* SnZrPtSTe4Se [Cm]: AM05 (remark: doubtful: it includes the strain energy of another functional's geometry) formation energy referenced to the Cm phases of SnPt2STe4Se and SnZr2STe4Se 8.101 meV per atom